DFT results

Compound, Space group, System, Functional, ΔH_sol(Ge on Si site) [eV], Heat of solution of germanium on the silicon sublattice at the solubility limit [eV], Volume change per Ge atom substituting for Si [Å^3]
FeSi, Pm-3m, dilute Ge solute, r2SCAN meta-GGA, 1.09, 1.09, 3.1